Formula, Space group, Case, Method, Result
tetragonal tantalum phosphide, "I4_1md, #109", under 4 GPa, PBE, atomic volume 15.6 Å^3/atom
trigonal W2NbCN2, "P3m1, #156", -, r2SCAN, heat of formation -0.53 eV atom⁻¹